crystal & symmetry & method & net spin moment [μ_B/atom] \\
\hline
scheelite LaNbO₄ & - & r2SCAN+rVV10 & 0.00 \\
tetragonal Na₄InBr₅ & I4/m & HSEsol & 0.00 \\